First-principles data

crystal & space group & functional & remark & result \\
\hline
C18H12N2O4 & P-1 & r2SCAN+rVV10 & - & bulk modulus 12 GPa \\
Rb3CePu2Te6 & C2/m & r2SCAN+rVV10 shifted to the HSE06 gap & - & refractive index at long wavelengths 2.27; electronic permittivity 5.17; refractive index at 589 nm 2.42; birefringence at long wavelengths 0.178; birefringence at 589 nm 0.260; onset of direct absorption at 1 per μm 2.79 eV \\
TaRhSi & Pnma & r2SCAN meta-GGA & - & states at Fermi level with spin-orbit coupling 0.18 per eV per atom; cohesive energy with spin-orbit coupling 6.69 eV/atom \\
molybdenum iron boride (MoFeB2) & Amm2 & r2SCAN meta-GGA & - & reflectance (450 nm) 48 %; reflectance (550 nm) 54 %; reflectance (633 nm) 56 %; reflectance (650 nm) 56 % \\
Fe-Al compound Fe7Al & Fm-3m & r2SCAN meta-GGA & elastically unstable & density 7.12 g/cm³ \\
Li-Ag-Zn compound Li3Ag4Zn2 & P-3m1 & r2SCAN meta-GGA & - & interband ε2 (3 eV) 1.1; interband ε2 (5 eV) 4.1 \\
LiTlDyCl5 & C2/c & r2SCAN+rVV10 shifted to the HSE06 gap & - & refractive index at long wavelengths 1.79; electronic permittivity 3.19; refractive index at 589 nm 1.82; birefringence at long wavelengths 0.062; birefringence at 589 nm 0.069; Abbe number 32 \\
Y3SeS2 & Immm & r2SCAN meta-GGA & - & states at the Fermi level per eV per atom of its element (Y 4d) 0.75; states at the Fermi level per eV per atom of its element (Se 4p) 0.078; states at the Fermi level per eV per atom of its element (S 3p) 0.074 \\